Compound & Symmetry & Case & Theory & Result & experimental value \\
\hline
ordered Al$_{0.5}$In$_{0.5}$BSb$_{2}$ & P$\bar{4}$m2 & periodic 2/2 multilayer & PET-MAD-S 1.6 (machine-learned potential) & ΔH$_{f}$ 0.2 eV/atom & - \\
WZ aluminum arsenide & - & - & DFT-PBE & electron effective mass 0.19 m_e & AlAs (zincblende, F-43m): electron mass = 0.35 m_e (X minimum) \\